First-principles data

ωB97X-D3(BJ) predicts that the transition state of the gas-phase abstraction Ir(EtCp)(cod) + OH → Ir(cyclo[C(CH2CH2)CHCHCHCH])(cod) + H2O (doublet path; cod: 1,5-cyclooctadiene) has a C-H distance (breaking bond) of 1.23 Å, a C-H Mayer bond order (breaking bond) of 0.67, a O-H distance (forming bond) of 1.30 Å and a O-H Mayer bond order (forming bond) of 0.41.
r2SCAN meta-GGA predicts that the junction of two (111)-oriented face-centered cubic iridium crystals separated by 4 atomic planes of (110)-oriented body-centered cubic niobium (listed from the bottom up, matched at 6:5:6 surface cells, strained by up to 0.8%, each crystal's close-packed rows turned from the last one's by 19° then 19°, the two leads aligned) (remark: this method missed its lab check; an idealized interface) has a work of adhesion (between the Nb and the upper Ir) of 5.32 J/m².
r2SCAN meta-GGA predicts that interstitial Cr in B4C [Cm] (remark: this charge state isn't settled) has a distance from the Cr atom to its nearest neighbour, B (charge +1) of 1.86 Å and a distance from the Cr atom to its nearest neighbour, B (charge -1) of 1.91 Å.
binary-encounter-Bethe (BEB) theory on Hartree-Fock orbitals with an ωB97M-V threshold predicts that gaseous AsH2(NH2) (name: aminoarsine) (remark: not checked against measurements) has a total electron-impact ionization cross section at 10 eV of 0.0189 Å², a total electron-impact ionization cross section at 12 eV of 0.509 Å², a total electron-impact ionization cross section at 15 eV of 1.44 Å², a total electron-impact ionization cross section at 20 eV of 3.12 Å², a total electron-impact ionization cross section at 30 eV of 5.36 Å² and a total electron-impact ionization cross section at 50 eV of 6.99 Å².
DFT-LDA predicts that an α-In2Se3-type monolayer of In2Se3 (at -4% biaxial strain, in a form with sixfold metals and the middle anion moved towards a lower metal, on the polar form's lattice) (remark: not checked against measurements) has an energy relative to the polar form of -121.71 meV per 5-atom cell.
DD-PBE0 predicts that one N atom replacing one O atom in amorphous In-Ga-Zn oxide (In:Ga:Zn atomic ratio 1:3:2) (Fermi level at the conduction band minimum, against ½N2 and ½O2) (remark: a learned potential made the glass; not checked against measurements, and a related check on crystals missed; a single hole may be bound too weakly) has a standard deviation over sites of the formation energy (charge 0) of 0.25 eV.
RPBE on r2SCAN geometries gives Ru incorporated on the Al sublattice (Ru_Al) in tetragonal CuAl2 [#140] (remark: not checked against measurements) a solution energy (against bulk Ru and bulk Al) of 0.21 eV.
HSE06 hybrid DFT gives a substitutional O impurity (O_Ge) in Ge (at the measured lattice, charge 0, C2v symmetry) a mean distance from O to 2 Ge neighbours (for the defect's O, 64-site cell, one k-point) of 1.844 Å.
B3LYP-D4/C-PCM predicts that the second transition state in the aqueous cleavage of the Si-O bond of Si(OPO(OH)2)(OSiH3)2-OSiH3 (a cluster model of SiO2) by HF with H3O⁺ (3 further explicit waters, etchant at 1 mol/L, its parts already together, associative path; at this point: H transfer) has a Si-O distance (bond to the leaving group) of 1.836 Å and a magnitude of the imaginary frequency of 520 cm-1.
scalar-relativistic ωB97M-V predicts that an isolated neutral Ru–Pb atom pair (lowest electronic state found, relative to the separate atoms) (remark: not checked against measurements) has an interaction energy (0.4 Å apart) of 8107.4 eV, an interaction energy (0.45 Å apart) of 5661.4 eV, an interaction energy (0.5 Å apart) of 4071.6 eV, an interaction energy (0.6 Å apart) of 2260.3 eV, an interaction energy (0.7 Å apart) of 1309.0 eV and an interaction energy (0.8 Å apart) of 773.3 eV.
LDA + Landauer transport gives Mn at the Σ11 (113)[1-10] symmetric tilt grain boundary in fcc Cu (substituting for Cu, 1.18 solute atoms per nm²) (remark: the same calculation in r2SCAN missed its lab check on pure metals' clean boundaries; what a magnetic solute adds depends strongly on the functional; may not be converged) a specific resistance added to the clean boundary's of 0.0607 fΩ m², a specific resistance of 0.124 fΩ m², a mean electron reflection probability of 12.4 % and a Landauer conductance per area of 0.9962 ×10¹⁵ S/m².
transition-state theory on HSE06-D3(BJ)//r2SCAN+rVV10 predicts that (3-aminopropyl)triethoxysilane adsorbed on methylated amorphous SiO2 (a model of SiOCH), with 2.8 Si-CH3 and 1.4 OH per nm² (1.45 nm² cell) (remark: not checked against measurements; one patch of a glass that a learned potential made; the slab may have a lower form) has a Arrhenius activation energy of molecular desorption (250 °C) of 1.42 eV, a log10 of the rate constant of molecular desorption in s⁻¹ (150 °C) of 4.0, a log10 of the rate constant of molecular desorption in s⁻¹ (250 °C) of 7.2, a log10 of the rate constant of molecular desorption in s⁻¹ (350 °C) of 9.4 and a log10 of the rate constant of molecular desorption in s⁻¹ (450 °C) of 11.0.